{"formula": "C14 HfAl2", "sg": "No. 194", "case": "based on the r2SCAN crystal structure", "xc": "RPA", "cohesive energy (E_c) [eV/atom]": 4.70}